PBE gives FeCoPt2 (I-4m2) (on the lattice of FeCoNi2) a total magnetic moment per atom of 1.1 μB/atom. PBEsol gives Ba4FeNiO8 (Pc) (biaxial ε_∥ = +2.25%, (001) plane) a total magnetic moment per atom of 0.4 μB/atom.